Calculated properties

compound & case & method & remark & result \\
\hline
clean (100) surface of TiN & Mo(CO)6 adsorbed on a full inhibitor layer of benzenethiol (bound by PhSH → C6H5S* + ½ H2; 2.8 per nm²), less one molecule per cell,, 1.78 nm² cell, gas at 10 Pa & transition-state theory on r2SCAN+rVV10 & not checked against measurements; its electronic state is in doubt; with estimated vibrations & log₁₀ of the equilibrium fractional surface coverage of the undissociated molecule at 250 °C, reactions excluded -5.3 \\
amorphous HfO₂ film surface with an areal OH density of 6.7/nm² & reaction HfI4 → HfI4* (between the inhibitors) at a full inhibitor layer of (dimethylamino)trimethylsilane (bound by SiMe3(NMe2) + H* → SiC3H9* + C2H7N; 2.5 per nm²), less one molecule per cell,, 1.19 nm² cell, gas at 10 Pa & transition-state theory on ωB97M-V//r2SCAN+rVV10 & not checked against measurements; a higher saddle may lie on the way; a lower path may exist; from a constrained structure, not a true saddle; one patch of a glass that a learned potential made; the top may be a constrained point on the way into the layer; with estimated vibrations & log10 of the forward rate constant from the adsorbed state (s⁻¹) at 250 °C 0.0 \\
(110)-oriented W with a (2×1) superstructure of O in threefold hollows (one O per two surface W atoms) & reaction RuCp2 → Ru(C5H5)* + C5H5* (RuCp2 = bis(cyclopentadienyl)ruthenium), 1.13 nm² cell, gas at 10 Pa & transition-state theory on r2SCAN+rVV10 & this method missed its lab check on sticking probabilities; a lower path may exist; the product can fall back, so it assumes a further step that takes 1 s; the saddle may be that of another motion; with estimated vibrations & log10(net TOF / s⁻¹) at 150 °C, without competing reactions -10.1; log10(net TOF / s⁻¹) at 250 °C, without competing reactions -8.2; log10(net TOF / s⁻¹) at 350 °C, without competing reactions -8.3; log10(net TOF / s⁻¹) at 450 °C, without competing reactions -8.9 \\
amorphous SiO₂ film surface with an areal OH density of 4.1/nm² & reaction O-[C3H9Si]* + Ru(acac)2(CO)2 → O-Ru(acac)(CO)2* + [C3H9Si]acac (Ru(acac)2(CO)2 = bis(acetylacetonato)dicarbonylruthenium) at a full inhibitor layer of (dimethylamino)trimethylsilane (bound by SiMe3(NMe2) + H* → SiC3H9* + C2H7N; 2.8 per nm²), less one molecule per cell,, 1.45 nm² cell, gas at 10 Pa & transition-state theory on rev-vdW-DF2//r2SCAN+rVV10 & not checked against measurements; a higher saddle may lie on the way; crowded by its periodic images; one patch of a glass that a learned potential made; the slab has a lower form; with estimated vibrations & log10(net TOF / s⁻¹) at 150 °C, without competing reactions -34.6; log10(net TOF / s⁻¹) at 250 °C, without competing reactions -28.7; log10(net TOF / s⁻¹) at 350 °C, without competing reactions -24.7 \\
bare (111) face of copper & reaction HfCp(NMe2)3 → C11H22HfN3* + H* (by C-H scission; HfCp(NMe2)3 = (cyclopentadienyl)tris(dimethylamido)hafnium) at a full inhibitor layer of (dimethylamino)dimethyl(octyl)silane (bound by SiMe2(nOct)(NMe2) → SiC12H28N* + ½ H2; 1.3 per nm²), 1.48 nm² cell, gas at 10 Pa & transition-state theory on rev-vdW-DF2//r2SCAN+rVV10 & not checked against measurements; a product has no bond to the surface, and might desorb; assumes that the H is carried off; the inhibitors move aside, over an unknown barrier; with estimated vibrations & log10(net TOF / s⁻¹) at 150 °C, without competing reactions -11.3; log10(net TOF / s⁻¹) at 250 °C, without competing reactions -9.6; log10(net TOF / s⁻¹) at 350 °C, without competing reactions -8.5 \\
bare (0001) face of ruthenium & reaction [C7H5O2]* + Ru(tmm)(CO)3 → [C7H5O2]Ru(tmm)(CO)2* + CO (Ru(tmm)(CO)3 = tricarbonyl(trimethylenemethane)ruthenium) at a full inhibitor layer of benzoic acid (bound by PhCOOH → C7H5O2* + ½ H2; 1.9 per nm²), 1.57 nm² cell & optB88-vdW//r2SCAN+rVV10 & not checked against measurements; an unconfirmed saddle & TS energy relative to separated reactants 1.02 eV; surface reaction barrier starting from the adsorbed state 1.75 eV \\